orthorhombic Cs₃RbPd₂H₄ (Amm2) was studied in HSE06, where its mean separation ⟨d⟩ between rubidium and its 5 closest neighbors equals 3.172 Å.